Ru2Al3 [I4/mmm], randomly placed interstitial C atoms, 6.0 per 100 lattice sites
functional: GGA-PBEsol
typical C–C NN distance: 3.54 Å
typical separation of C from its nearest Ru neighbour: 2.11 Å
typical separation of C from its nearest Al neighbour: 1.93 Å
typical Ru–Ru NN distance: 3.01 Å
typical separation of Ru from its nearest Al neighbour: 2.52 Å
typical Al–Al NN distance: 2.67 Å